DFT results

Formula; Symmetry; Functional; Remark; Result
ScWO4; Cmmm; GW (G₀W₀@r²SCAN); -; "calculated smallest valence-to-conduction band separation at the same k-point 2.11 eV; spectral weight of the quasiparticle peak at the VBM 0.76; quasiparticle residue at the bottom of the conduction band 0.77"
cerium monoxide; Fm-3m; r²SCAN+U; -; density of electronic states at εF 0.47 per eV per atom
PdRu2Sc3; P4/mmm; DFT-r2SCAN; metallic, and in good metals electrons carry most of the heat; "electron thermal conductivity ke at 300 K (WF law) 97 W/m·K; Pugh's ductility index (B/G) 2.33; longitudinal wave speed cL 5.49 km/s; shear-wave speed cs 2.87 km/s; Debye-averaged speed of sound 3.21 km/s; Debye characteristic temperature 373 K; minimum lattice thermal conductivity κ_min 0.95 W/m·K"
CdLi6I8; Fm-3m; r²SCAN+rVV10; -; "average QTAIM charge of Li 0.91 e; average QTAIM charge of Cd 0.90 e; average QTAIM charge of I -0.79 e"
HfSc4N4; I4/m; DFT-r2SCAN; -; "intensity reflection coefficient at 450 nm 21 %; intensity reflection coefficient at 550 nm 31 %; intensity reflection coefficient at 633 nm 48 %; intensity reflection coefficient at 650 nm 50 %"
SnIn12Mg3; P4/mmm; DFT-r2SCAN; -; "imaginary part of the interband dielectric function at 0.5 eV 223; imaginary part of the interband dielectric function at 0.75 eV 134; imaginary part of the interband dielectric function at 1 eV 99; imaginary part of the interband dielectric function at 1.25 eV 56; imaginary part of the interband dielectric function at 1.5 eV 32; imaginary part of the interband dielectric function at 2 eV 13"
silver tetrathiotungstate; P-42m; r²SCAN+rVV10; -; energy separation between the two highest valence bands 0.57 eV
TaNi4Au; F-43m; DFT-r2SCAN; -; "intensity reflection coefficient at 450 nm 54 %; intensity reflection coefficient at 550 nm 52 %; intensity reflection coefficient at 633 nm 64 %; intensity reflection coefficient at 650 nm 65 %"